Calculated properties

TiV8Mo3 (space group P3m1) by DFT (r2SCAN) → density of states within about 0.4 eV of the Fermi level 0.728 states/eV per atom
Ca6O8Ru (space group Fm-3m, #225) by DFT (r2SCAN) → lattice constant a 9.425 Å
TiVMo6 (space group P4/mmm), Nb substituting for V, 1 in 4 by DFT (PBEsol) → density of states within about 0.4 eV of the Fermi level 0.641 states/eV per atom
F6SnSr (space group Fm-3m, #225), (001) surface plane, t_film = 13.1 Å by hybrid DFT (HSE06) → ionization potential 10.59 eV
La2PbSnO6 (space group R3) by hybrid DFT (HSE06) → computed band gap 3.79 eV
zinc(II) selenide (space group Pmmn, #59) by hybrid DFT (HSE06) → lattice constant a 4.033 Å, lattice constant b 12.43 Å, lattice constant c 6.031 Å, density 4.760 g/cm³, mean distance to the nearest neighbour 2.453 Å, shortest distance between two atoms 2.443 Å [experimental value: ZnSe (cubic, F-43m): density = 5.3 g/cm³]
MgNb2Rh3 (space group P4/mmm) by DFT (r2SCAN) → lattice constant a 2.934 Å, lattice constant c 10.74 Å, density 9.315 g/cm³, mean distance to the nearest neighbour 2.725 Å, shortest distance between two atoms 2.708 Å
cementite-type CCr3, (001) surface plane, t_film = 8.9 Å by hybrid DFT (HSE06) (remark: doubtful: it includes the strain energy of another functional's geometry) → surface energy 2.99 J/m²
In4Mo2Sc (space group I4/mmm, #139) by DFT (PBEsol) → density of states within about 0.4 eV of the Fermi level 0.596 states/eV per atom, shear modulus (Hill average) 48.79 GPa, Young's modulus (Hill average) 129.2 GPa, elastic constant C11 163.6 GPa, elastic constant C12 133.0 GPa, elastic constant C13 69.68 GPa
C6HfSi2Ti3 (space group P3m1, #156), neutral vacancy on the carbon sublattice (site 4 of 6), 48-site supercell, all Δμ = 0 relative to the elemental phases by DFT (r2SCAN) → formation energy 2.30 eV
Ti2InN (space group P63/mmc) by r²SCAN+SOC → density of states within about 0.4 eV of the Fermi level 0.513 states/eV per atom
CrF5Rb2 (space group P4/mmm, #123), oxygen atom occupying a fluorine lattice site (2-fold site), site fraction 1/20 by r²SCAN+rVV10 → net spin moment of the cell 1 μB, largest spin moment on one atom 2.518 μB
MoTa2W (space group P4/mmm, #123), (110) surface plane, t_film = 6.8 Å by DFT (r2SCAN) → mean distance to the nearest neighbour 2.762 Å, distance between the film's outermost nuclei 4.535 Å, shortest distance between two atoms 2.756 Å
Hf2N4Zr (space group Cmcm, #63) by HISS → computed widest gap near the Fermi level 1.132 eV, computed gap between filled and empty levels 1.132 eV
AlFe4Hf5 (space group P4/mmm, #123) by DFT (PBEsol) (remark: without LO-TO splitting) → highest zone-center phonon frequency 279 cm⁻¹
AgF6Ru (space group P-31c, #163) by DFT (r2SCAN) → computed widest gap near the Fermi level 0.916 eV, computed gap between filled and empty levels 0.916 eV